Mn2TiGa in Fm-3m
functional: r²SCAN
net moment: 1.20 μB/atom

Mo3Fe4Si4 in Immm
functional: r²SCAN
net moment: 0.00 μB/atom

PmScSiO5 in C2/c
functional: r²SCAN
remark: 4f moments left out
net moment: 0.00 μB/atom

Ru2VO4F2 in Pc
functional: r2SCAN+U
remark: the magnetic order is undecided
net moment: 0.00 μB/atom

V9InSn2 in Cmcm
functional: PBEsol
net moment: 0.00 μB/atom

BaSr2PbO in P4/mmm
functional: r2SCAN+rVV10
net moment: 0.00 μB/atom

Al2GeO5 in Pmmn
functional: HSE06
net moment: 0.00 μB/atom

SmPtGeBr7 in C2/m
functional: r2SCAN+rVV10
remark: 4f moments left out
net moment: 0.00 μB/atom

YAl3Se6 in P2
functional: r2SCAN+rVV10
net moment: 0.00 μB/atom

GaGe3N5 in P6_3/mmc
functional: r²SCAN
net moment: 0.00 μB/atom

Fe21Al2B6 in Fm-3m
functional: r²SCAN
net moment: 1.72 μB/atom

Fe4Ni2Pt in P4/mmm
functional: r²SCAN
net moment: 1.93 μB/atom

Mo3N4 in C2/m
functional: r²SCAN
net moment: 0.00 μB/atom

MnCoGa in P-3m1
functional: r²SCAN
net moment: 0.00 μB/atom

AgAl3O5 in P2_1/m
functional: r²SCAN
net moment: 0.00 μB/atom

AuBO2 in R-3c
functional: r²SCAN
net moment: 0.00 μB/atom